Simulation summary

HSE06 run on amorphous WO₃, substitutional manganese on the tungsten site (MnW), mean over sites (remark: this method missed its lab check; a learned potential made the glass) finished: vertical level above valence band (charge -2 to -1) = 0.41 eV, vertical level below conduction band (charge -2 to -1) = 3.44 eV, vertical level above valence band (charge -3 to -2) = 1.00 eV, vertical level below conduction band (charge -3 to -2) = 2.80 eV, vertical level above valence band (charge -4 to -3) = 1.52 eV, vertical level below conduction band (charge -4 to -3) = 2.22 eV
HSE06 run on amorphous TiO₂, platinum interstitial (Ptᵢ), mean over sites (remark: this method missed its lab check; a learned potential made the glass) finished: vertical level above valence band (charge +3 to +2) = 2.75 eV, vertical level below conduction band (charge +3 to +2) = 1.49 eV, vertical level above valence band (charge +2 to +3) = 0.28 eV, vertical level below conduction band (charge +2 to +3) = 3.96 eV, vertical level above valence band (charge +1 to +2) = 1.65 eV, vertical level below conduction band (charge +1 to +2) = 2.59 eV
HSE06 run on amorphous GeO₂, substitutional carbon on the oxygen site (CO), mean over sites (remark: this method missed its lab check; a learned potential made the glass; often inside a band) finished: vertical level above valence band (charge -1 to -2) = 6.10 eV, vertical level below conduction band (charge -1 to -2) = -0.90 eV
HSE06 run on amorphous Si₄N₂O₅, substitutional carbon on the nitrogen site (CN), mean over sites (remark: this method missed its lab check in oxides; a learned potential made the glass; HSE06 spreads holes too much in silica) finished: vertical level above valence band (charge +1 to 0) = 4.46 eV, vertical level below conduction band (charge +1 to 0) = 1.07 eV, vertical level above valence band (charge 0 to -1) = 3.74 eV, vertical level below conduction band (charge 0 to -1) = 1.71 eV, vertical level above valence band (charge -1 to 0) = 1.48 eV, vertical level below conduction band (charge -1 to 0) = 3.98 eV
HSE06 run on amorphous La₂O₃, substitutional copper on the lanthanum site (CuLa), mean over sites (remark: this method missed its lab check; a learned potential made the glass) finished: vertical level above valence band (charge -1 to -2) = 3.77 eV, vertical level below conduction band (charge -1 to -2) = 1.01 eV
HSE06 run on amorphous ZrSiO₄, silver interstitial (Agᵢ), mean over sites (remark: this method missed its lab check; a learned potential made the glass; only 2 of 6 sites gave a value) finished: vertical level above valence band (charge +3 to +2) = 3.37 eV, vertical level below conduction band (charge +3 to +2) = 2.25 eV
HSE06 run on amorphous LaAlO₃, gold interstitial (Auᵢ), mean over sites (remark: this method missed its lab check; a learned potential made the glass) finished: vertical level above valence band (charge +2 to +1) = 2.33 eV, vertical level below conduction band (charge +2 to +1) = 2.94 eV, vertical level above valence band (charge 0 to +1) = 1.70 eV, vertical level below conduction band (charge 0 to +1) = 3.57 eV
HSE06 run on amorphous SiN₁.₃₃₃, substitutional nickel on the silicon site (NiSi), mean over sites (remark: this method missed its lab check in oxides; a learned potential made the glass; only 1 of 6 sites gave a value) finished: vertical level above valence band (charge 0 to +1) = -0.15 eV, vertical level below conduction band (charge 0 to +1) = 4.26 eV, vertical level above valence band (charge -1 to 0) = -0.02 eV, vertical level below conduction band (charge -1 to 0) = 4.21 eV
HSE06 run on amorphous Ta₂O₅, silver interstitial (Agᵢ), mean over sites (remark: this method missed its lab check; a learned potential made the glass; only 2 of 6 sites gave a value) finished: vertical level above valence band (charge 0 to +1) = 2.96 eV, vertical level below conduction band (charge 0 to +1) = 1.96 eV, vertical level above valence band (charge 0 to -1) = 5.06 eV, vertical level below conduction band (charge 0 to -1) = -0.14 eV, vertical level above valence band (charge -1 to 0) = 2.65 eV, vertical level below conduction band (charge -1 to 0) = 2.27 eV
HSE06 run on amorphous Nb₂O₅, substitutional cobalt on the niobium site (CoNb), mean over sites (remark: this method missed its lab check; a learned potential made the glass) finished: vertical level above valence band (charge -2 to -3) = 3.56 eV, vertical level below conduction band (charge -2 to -3) = 0.76 eV